{"formula": "NH2 on Mo(321) with preadsorbed ethylbenzene (1.2 molecules/nm²)", "case": "1.67 nm² cell, PhEt: ethylbenzene", "xc": "rev-vdW-DF2", "smallest bond length between N of the adsorbate and Mo of the surface [Å]": 2.15, "longest nitrogen-hydrogen bond length in the adsorbate [Å]": 1.03}